Computed values

At the PET-MAD-S 1.6 (machine-learned potential) level, In3ZnPTe3Se [P1, No. 1] shows an isotropic aggregate V_S of 1.933 km/s and a Debye temperature Θ_D from the average sound velocity of 203.9 K.
At the HSE level, AgCuLu4La2 [I4mm, No. 107] shows an isotropic aggregate V_S of 1.610 km/s and a Debye temperature Θ_D from the average sound velocity of 174.9 K.
At the GGA-PBEsol level, MgAg2SiSe2S2 [Pc] shows an isotropic aggregate V_S of 1.862 km/s and a Debye temperature Θ_D from the average sound velocity of 221.1 K.
At the SevenNet-0 (machine-learned potential) level, La2Ba2O2Se2S [C2/m, No. 12] shows an isotropic aggregate V_S of 1.832 km/s and a Debye temperature Θ_D from the average sound velocity of 201.2 K.